| Compound | Symmetry | Case | Functional | Remark | Result |
|---|---|---|---|---|---|
| NbS | P-6m2 | (11-20) surface, 4.9 Å film | optB88-vdW | - | DOS near EF (about ±0.2 eV) 0.211 states/eV per atom |
| tetragonal YRu2P2 | #139 | (100)-oriented surface, 4.0 Å thick | AM05 | - | DOS near EF (about ±0.2 eV) 0.773 states/eV per atom |
| orthorhombic CdAl2 | #71 | (100)-oriented surface, 13.0 Å thick | RPBE | doubtful | DOS near EF (about ±0.2 eV) 0.394 states/eV per atom |
| monoclinic Ti2CSi | #11 | (100)-oriented surface, 14.0 Å thick | PBE | - | DOS near EF (about ±0.2 eV) 0.645 states/eV per atom |
| tetragonal AuTlSe2 | #119 | (100)-oriented surface, 3.7 Å thick | r2SCAN | doubtful: the cells may differ in a second way, such as a distortion that only some of them made, so their differences needn't come from the stated change | DOS near EF (about ±0.2 eV) 1.039 states/eV per atom |
| TaRu | R-3m | (11-20) surface, 8.7 Å film | r2SCAN | - | DOS near EF (about ±0.2 eV) 0.977 states/eV per atom |
| α-titanium(III) chloride | - | - | r2SCAN | doubtful: the run may have ended in a false, metastable or unconverged electronic or spin state | DOS near EF (about ±0.2 eV) 0.708 states/eV per atom; spin polarization ratio near the Fermi energy 100 % |
| monoclinic Ni3Ga2Sb2 | #12 | (110)-oriented surface, 7.3 Å thick | LDA | - | DOS near EF (about ±0.2 eV) 0.510 states/eV per atom |
| trigonal FeNiCu | #156 | (11-20)-oriented surface, 6.2 Å thick | r2SCAN | - | DOS near EF (about ±0.2 eV) 0.692 states/eV per atom; spin polarization ratio near the Fermi energy -56.16 %; maximum local spin moment 3.126 μ_B |
| V2SbTeS | P21/m | - | r2SCAN+SOC | - | DOS near EF (about ±0.2 eV) 0.546 states/eV per atom |
| C16 Zr2Ni | - | - | r2SCAN | - | DOS near EF (about ±0.2 eV) 0.967 states/eV per atom |
| hexagonal PtPb | - | - | PBE | - | DOS near EF (about ±0.2 eV) 0.528 states/eV per atom; average Fermi velocity 7.393 10⁵ m/s |
| cubic LuNiZnIn | #216 | - | PBEsol | - | DOS near EF (about ±0.2 eV) 0.466 states/eV per atom; average Fermi velocity 5.139 10⁵ m/s; G_VRH 40.65 GPa; Young's modulus (Voigt–Reuss–Hill average) 107.8 GPa; single-crystal elastic constant C11 134.0 GPa; single-crystal elastic constant C12 88.07 GPa |
| zinc-blende niobium mononitride | - | (110)-oriented surface, 10.1 Å thick | PBE | - | DOS near EF (about ±0.2 eV) 0.611 states/eV per atom |
| tetragonal Nb3MoCN2 | #107 | (100)-oriented surface, 10.9 Å thick | r2SCAN | - | DOS near EF (about ±0.2 eV) 0.480 states/eV per atom |
| monoclinic Ti5VN6 | #12 | (100)-oriented surface, 12.6 Å thick | r2SCAN | - | DOS near EF (about ±0.2 eV) 0.440 states/eV per atom |
| orthorhombic W3Mo2 | #69 | (010)-oriented surface, 6.7 Å thick | PBEsol | - | DOS near EF (about ±0.2 eV) 0.876 states/eV per atom |
| monoclinic Ag2Al3 | #12 | - | PBE | - | DOS near EF (about ±0.2 eV) 0.300 states/eV per atom |
| orthorhombic WMo2 | #69 | (100)-oriented surface, 7.8 Å thick | PBEsol | - | DOS near EF (about ±0.2 eV) 1.166 states/eV per atom |
| orthorhombic Ti2GaAl | #47 | - | PBEsol+SOC | - | DOS near EF (about ±0.2 eV) 0.817 states/eV per atom |
| rhombohedral TiNbCN | #160 | (11-20)-oriented surface, 7.7 Å thick | PBE | doubtful | DOS near EF (about ±0.2 eV) 0.456 states/eV per atom |
| CrB-type calcium monosilicide | - | (001)-oriented surface, 7.7 Å thick | PBE | - | DOS near EF (about ±0.2 eV) 0.477 states/eV per atom |
| tetragonal Ni2TlS2 | #139 | - | r2SCAN | - | DOS near EF (about ±0.2 eV) 0.866 states/eV per atom |
| PdAl2 | - | (111)-oriented film, ~14 Å thick, outermost Al replaced by Sc | rev-vdW-DF2 | doubtful | DOS near EF (about ±0.2 eV) 0.724 states/eV per atom |
| tetragonal Sm2O2Te | #139 | (101)-oriented surface, 3.8 Å thick | PBEsol | - | DOS near EF (about ±0.2 eV) 3.189 states/eV per atom; spin polarization ratio near the Fermi energy 96.62 %; maximum local spin moment 5.141 μ_B |
| L1₁-ordered PtCu | - | (11-20)-oriented surface, 6.8 Å thick | LDA | doubtful: the k-mesh, or the interpolation on it, may be too coarse | DOS near EF (about ±0.2 eV) 0.670 states/eV per atom |
| TiNbGe4 | Amm2 | (010) surface, 7.4 Å film | PBE | - | DOS near EF (about ±0.2 eV) 0.515 states/eV per atom |
| LiAg2Ge | - | (110)-oriented film, ~9 Å thick, outermost Ag replaced by In | LDA (VWN) | - | DOS near EF (about ±0.2 eV) 0.278 states/eV per atom |
| tetragonal VNbO4 | #119 | (100)-oriented surface, 5.8 Å thick | LDA+U | - | DOS near EF (about ±0.2 eV) 0.165 states/eV per atom; spin polarization ratio near the Fermi energy 23.50 %; maximum local spin moment 1.655 μ_B |
| trigonal PtSeTe | #156 | (11-20)-oriented surface, 11.8 Å thick | PBE | - | DOS near EF (about ±0.2 eV) 0.403 states/eV per atom |
| NbAsP | - | (100)-oriented film, ~8 Å thick, indexed on the ordered crystal's axes | r2SCAN | - | DOS near EF (about ±0.2 eV) 0.336 states/eV per atom |
| monoclinic WMoIn2As2 | #12 | (010)-oriented surface, 8.3 Å thick | PBEsol | - | DOS near EF (about ±0.2 eV) 0.632 states/eV per atom |